Calculated properties

ZrIrCuAl [#216], (110)-oriented surface, 6.6 Å slab
functional: r2SCAN
electronic density of states near the Fermi level (within about 0.2 eV): 0.569 states/eV per atom

Pd2P [#36], (110)-oriented surface, 7.9 Å slab
functional: PBEsol
electronic density of states near the Fermi level (within about 0.2 eV): 0.514 states/eV per atom

UAsS [#139], (100)-oriented surface, 5.7 Å slab
functional: LDA
electronic density of states near the Fermi level (within about 0.2 eV): 2.083 states/eV per atom
near-E_F spin polarization: 78.11 %
largest atomic spin magnetic moment: 1.498 Bohr magnetons

Y2Pt6Si [#12], (100)-oriented surface, 9.3 Å slab
functional: PBEsol
electronic density of states near the Fermi level (within about 0.2 eV): 0.512 states/eV per atom

Co3Si [#139], (100)-oriented surface, 5.3 Å slab
functional: r2SCAN
electronic density of states near the Fermi level (within about 0.2 eV): 0.701 states/eV per atom
near-E_F spin polarization: -41.72 %
largest atomic spin magnetic moment: 1.869 Bohr magnetons

RuAl8 [I4/mmm], (110) surface, 11.9 Å film
functional: r²SCAN+SOC
electronic density of states near the Fermi level (within about 0.2 eV): 0.461 states/eV per atom

Fe2PdAl2B2 [Cmmm]
functional: HSE06
electronic density of states near the Fermi level (within about 0.2 eV): 0.161 states/eV per atom
near-E_F spin polarization: -4.66 %
largest atomic spin magnetic moment: 2.097 Bohr magnetons

Mg5ZnGa6 [#71], (001)-oriented surface, 6.3 Å slab
functional: N12
electronic density of states near the Fermi level (within about 0.2 eV): 0.492 states/eV per atom

Co3PdNi2 [#156], (11-20)-oriented surface, 7.6 Å slab
functional: SOGGA
electronic density of states near the Fermi level (within about 0.2 eV): 1.202 states/eV per atom
near-E_F spin polarization: -75.01 %
largest atomic spin magnetic moment: 1.976 Bohr magnetons

epsilon-Ag3Sn, (100)-oriented surface, 7.2 Å slab
functional: PBEsol
remark: doubtful
electronic density of states near the Fermi level (within about 0.2 eV): 0.306 states/eV per atom

MgMnAu2 [#123], (110)-oriented surface, 6.8 Å slab
functional: BLYP
electronic density of states near the Fermi level (within about 0.2 eV): 0.475 states/eV per atom
largest atomic spin magnetic moment: 4.070 Bohr magnetons

W5As4 [#87]
functional: HSE06
electronic density of states near the Fermi level (within about 0.2 eV): 0.302 states/eV per atom